At the r²SCAN level, the Σ5 (310) symmetric tilt grain boundary about the [001] axis in L12 Al₃Sc, with Mo substituting for Sc (solute coverage 0.95 atoms/nm²) shows a d_min(Mo-Al) of 2.71 Å and a segregation-induced normal expansion of the grain boundary, relative to the undecorated boundary of -0.04 Å.